reaction Ru(C2H5)Cp(CO)2* → Ru(C2H4)Cp(CO)2* + H* on Ru(10-11) / RPBE//rev-vdW-DF2 (remark: this method puts whole depositions too far uphill; a ligand is bound by another atom than usual) / reaction energy relative to isolated adsorbed species, without coadsorbate interactions: -1.64 eV
Mo (110), bare, reaction CH3S* → CH3* + S* at a full inhibitor layer of methanethiol (bound by MeSH → CH3S* + ½ H2; 7.8 per nm²), lateral cell area: 1.54 nm² / RPBE//r²SCAN+rVV10 (remark: r2SCAN+rVV10 missed its lab check on layers' densities and losses; the products may lie far above their lowest places) / energy change of reaction, with the products still adsorbed: 0.12 eV
SiOCH model surface of methylated a-SiO2 (2.8 Si-CH3/nm², 1.4 OH/nm²), reaction O-H* + Hf(NMe2)4 → O-Hf(NMe2)3* + HNMe2 (Hf(NMe2)4 = tetrakis(dimethylamido)hafnium) at a full inhibitor layer of bis(dimethylamino)dimethylsilane (bound by SiMe2(NMe2)2 + H* → SiC4H12N* + C2H7N; 0.7 per nm²), lateral cell area: 1.45 nm² / r²SCAN+rVV10 (remark: not checked against measurements; one patch of a glass that a learned potential made; the slab may have a lower form) / energy of the adsorbed products relative to the separated reactants: -1.61 eV / ΔE_rxn (separated reactants → separated products): -0.81 eV